zinc-blende cadmium selenide [F-43m, no. 216], under uniaxial strain of -2.4% in the [111] direction by WC → strain energy 3.444 meV per atom, uniaxial stress (tension positive) -1.331 GPa